r²SCAN gives La2Pd4AgSi3 (P-4m2) an absorption of a small sphere in water (400 to 700 nm) of 24 μm²/μm³ and an absorption of a small sphere in water (700 to 1350 nm) of 7.4 μm²/μm³.
r²SCAN gives CaTaGe3 (P63/mmc, no. 194) an absorption of a small sphere in water (400 to 700 nm) of 12 μm²/μm³ and an absorption of a small sphere in water (700 to 1350 nm) of 4.4 μm²/μm³.
r²SCAN gives Mg3Cu8Ag (P3m1) an absorption of a small sphere in water (400 to 700 nm) of 21 μm²/μm³ and an absorption of a small sphere in water (700 to 1350 nm) of 1.6 μm²/μm³.
r²SCAN gives Ni5Al6 (Immm, no. 71) an absorption of a small sphere in water (400 to 700 nm) of 22 μm²/μm³ and an absorption of a small sphere in water (700 to 1350 nm) of 6.6 μm²/μm³.
r2SCAN+rVV10 gives SrPdSb (P-6m2) an absorption of a small sphere in water (400 to 700 nm) of 22 μm²/μm³ and an absorption of a small sphere in water (700 to 1350 nm) of 12 μm²/μm³.
r²SCAN predicts that ordered Mg0.5Zn0.5Ru (P4mm, no. 99) has an absorption of a small sphere in water (400 to 700 nm) of 7.7 μm²/μm³ and an absorption of a small sphere in water (700 to 1350 nm) of 1.8 μm²/μm³.
r²SCAN gives Sc3MgO (Pmmm, no. 47) an absorption of a small sphere in water (400 to 700 nm) of 26 μm²/μm³ and an absorption of a small sphere in water (700 to 1350 nm) of 6.0 μm²/μm³.
r²SCAN predicts that Ni2ZnAs (P21/c) has an absorption of a small sphere in water (400 to 700 nm) of 15 μm²/μm³ and an absorption of a small sphere in water (700 to 1350 nm) of 5.2 μm²/μm³.
r²SCAN gives SrPdIn (C2/m, no. 12) an absorption of a small sphere in water (400 to 700 nm) of 32 μm²/μm³ and an absorption of a small sphere in water (700 to 1350 nm) of 4.6 μm²/μm³.
r²SCAN gives Co2Al3 (I4/mmm, no. 139) an absorption of a small sphere in water (400 to 700 nm) of 11 μm²/μm³ and an absorption of a small sphere in water (700 to 1350 nm) of 6.0 μm²/μm³.
r²SCAN gives Pt4Au (Immm, no. 71) an absorption of a small sphere in water (400 to 700 nm) of 13 μm²/μm³ and an absorption of a small sphere in water (700 to 1350 nm) of 2.1 μm²/μm³.
r²SCAN predicts that Zr6AlSb2 (P-62m, no. 189) has an absorption of a small sphere in water (400 to 700 nm) of 15 μm²/μm³ and an absorption of a small sphere in water (700 to 1350 nm) of 3.8 μm²/μm³.
r²SCAN predicts that Au6In2Ga (P-3m1, no. 164) has an absorption of a small sphere in water (400 to 700 nm) of 18 μm²/μm³ and an absorption of a small sphere in water (700 to 1350 nm) of 5.7 μm²/μm³.
r²SCAN gives Yb (Im-3m, no. 229) an absorption of a small sphere in water (400 to 700 nm) of 24 μm²/μm³ and an absorption of a small sphere in water (700 to 1350 nm) of 6.0 μm²/μm³.
r2SCAN+rVV10 predicts that CuSbAs2 (I-42d, no. 122) has an absorption of a small sphere in water (400 to 700 nm) of 12 μm²/μm³ and an absorption of a small sphere in water (700 to 1350 nm) of 5.1 μm²/μm³.
r²SCAN gives SrCa5Ga6 (Cmmm, no. 65) an absorption of a small sphere in water (400 to 700 nm) of 25 μm²/μm³ and an absorption of a small sphere in water (700 to 1350 nm) of 5.3 μm²/μm³.
r²SCAN predicts that YSc2ZrAs4 (P2/m, no. 10) has an absorption of a small sphere in water (400 to 700 nm) of 12 μm²/μm³ and an absorption of a small sphere in water (700 to 1350 nm) of 7.4 μm²/μm³.
r²SCAN gives Zn6P5 (R-3c) an absorption of a small sphere in water (400 to 700 nm) of 3.8 μm²/μm³ and an absorption of a small sphere in water (700 to 1350 nm) of 7.2 μm²/μm³.
r2SCAN+rVV10 gives BiThTe (P4/nmm, no. 129) an absorption of a small sphere in water (400 to 700 nm) of 11 μm²/μm³ and an absorption of a small sphere in water (700 to 1350 nm) of 9.6 μm²/μm³.
r²SCAN gives Sc3Pd4Cd (R-3m, no. 166) an absorption of a small sphere in water (400 to 700 nm) of 28 μm²/μm³ and an absorption of a small sphere in water (700 to 1350 nm) of 5.9 μm²/μm³.
r²SCAN gives Hf3Zn5 (Cmcm) an absorption of a small sphere in water (400 to 700 nm) of 20 μm²/μm³ and an absorption of a small sphere in water (700 to 1350 nm) of 4.8 μm²/μm³.
r²SCAN gives CaRu2Al10 (Cmcm, no. 63) an absorption of a small sphere in water (400 to 700 nm) of 9.6 μm²/μm³ and an absorption of a small sphere in water (700 to 1350 nm) of 4.1 μm²/μm³.
r²SCAN predicts that Sc3Au2Sn3 (P-62m, no. 189) has an absorption of a small sphere in water (400 to 700 nm) of 15 μm²/μm³ and an absorption of a small sphere in water (700 to 1350 nm) of 4.9 μm²/μm³.
r²SCAN gives YCuAu (P-6m2, no. 187) an absorption of a small sphere in water (400 to 700 nm) of 30 μm²/μm³ and an absorption of a small sphere in water (700 to 1350 nm) of 3.9 μm²/μm³.